Calculated properties

compound, system, functional, remark, "surface segregation energy from a substitutional site in bulk Cu, solute at its most stable site on either fracture surface (negative if bound) [eV]"
Ag at the Σ7 (321)[-111] symmetric tilt grain boundary in fcc Cu, one solute atom per 0.96 nm², r²SCAN, not checked against measurements, -0.84